Simulation summary

With DD-RSH-CAM, we obtain for a strontium substitutional on aluminum (Sr_{Al}) in luzonite Ga₃AlAs₄ [#215] (chemically ordered alloy) (remark: a charge may not be stable; this method missed its lab check) a highest stable charge of 1 e. With DD-RSH-CAM, we obtain for a strontium substitutional on zinc (Sr_{Zn}) in MgZnSe₂ [#115] (chemically ordered alloy) a highest stable charge of 2 e and a lowest stable charge of 0.00 e. With DD-RSH-CAM, we obtain for an iron interstitial (Feᵢ) in lead zirconate titanate 50/50 [#160] (remark: a lower state may be missing; a further charge may be stable; a charge may not be stable; this method missed its lab check) a highest stable charge of 6 e. With HSE, we obtain for Ni on Mg's site in Mg3CdTe4 [P-43m] (an ordered alloy) (remark: this method missed its lab check) a highest stable charge of 0.00 e and a lowest stable charge of -1 e.